Simulation summary

PtNi4 (I4/m) by SOGGA11 -> electronic density of states near the Fermi level (within about 0.4 eV) 1.603 states/eV per atom, spin polarization around the Fermi energy -50.06 %, maximum spin magnetic moment on a single atom 0.640 Bohr magnetons
Ti3Ir2NiAl3 (P-62m), silicon atom occupying an aluminum lattice site, 1/9 substitution by GGA-PBEsol -> electronic density of states near the Fermi level (within about 0.4 eV) 0.458 states/eV per atom
Sc3CoAl5 (Amm2), neutral cobalt interstitial, 36 atoms/cell by HSE -> electronic density of states near the Fermi level (within about 0.4 eV) 0.354 states/eV per atom
W2SnTe4Se2, sheet by r²SCAN+rVV10 (remark: doubtful) -> electronic density of states near the Fermi level (within about 0.4 eV) 0.366 states/eV per atom
RuPt4NiGe4 (Amm2), neutral germanium vacancy (next to 6 Pt and 1 Ru), 30 atoms/cell by optB88-vdW -> electronic density of states near the Fermi level (within about 0.4 eV) 0.520 states/eV per atom
BaAlP2O8 (P-3m1), neutral oxygen vacancy (4-fold site), 36 atoms/cell by HSE -> electronic density of states near the Fermi level (within about 0.4 eV) 0.322 states/eV per atom
CuSbF6 (R-3), neutral F interstitial, 32-atom cell by EV93 -> electronic density of states near the Fermi level (within about 0.4 eV) 0.333 states/eV per atom, spin polarization around the Fermi energy -61.29 %, net spin magnetic moment per cell 1.004 Bohr magnetons, maximum spin magnetic moment on a single atom 0.294 Bohr magnetons
Sr2CuSi (R3m), neutral hydrogen at an interstitial site, 28 atoms/cell by GGA-PBEsol -> electronic density of states near the Fermi level (within about 0.4 eV) 0.634 states/eV per atom
La3NiSn (P63/mmc), lead atom occupying a tin lattice site, 1/6 substitution by r²SCAN+SOC (remark: doubtful: the cells may differ in a second way, such as a distortion that only some of them made, so their differences needn't come from the stated change) -> electronic density of states near the Fermi level (within about 0.4 eV) 0.979 states/eV per atom
La2PtAl3 (R-3m), indium atom occupying an aluminum lattice site, 1/12 substitution by TM -> electronic density of states near the Fermi level (within about 0.4 eV) 0.604 states/eV per atom
NiAu3As8 (R-3) by HSE -> electronic density of states near the Fermi level (within about 0.4 eV) 0.359 states/eV per atom, GH 48.35 GPa, Hill-averaged Young's modulus 126.4 GPa, stiffness matrix element C11 172.5 GPa, stiffness matrix element C12 74.04 GPa, stiffness matrix element C13 83.37 GPa
Hf4Ir3Cu (Pmm2), nickel atom occupying a copper lattice site, 1/4 substitution by r²SCAN -> electronic density of states near the Fermi level (within about 0.4 eV) 0.566 states/eV per atom